{"compound": "SiCl₄ adsorbed on the CH₂CHCH₂-precovered (3.4 nm⁻²), Co/Si-terminated CoSi(100) surface", "system": "periodic surface cell of 1.17 square nanometres", "method": "rev-vdW-DF2", "net Bader charge on the adsorbate [e]": -0.01, "work function change on adsorption [eV]": -0.02, "highest harmonic wavenumber of the adsorbate [cm-1]": 593}
{"compound": "hexagonal gallium(III) nitride", "system": "P_N–Li_Ga pair, most stable geometry for each charge state", "method": "DD-r2SCAN", "remark": "not checked against measurements", "lowest principal value of the elastic dipole (positive if it expands the crystal) (charge -2, Fermi level at the valence band top) [eV]": 16.8, "middle principal value of the elastic dipole (positive if it expands the crystal) (charge -2, Fermi level at the valence band top) [eV]": 16.8, "highest principal value of the elastic dipole (positive if it expands the crystal) (charge -2, Fermi level at the valence band top) [eV]": 20.1}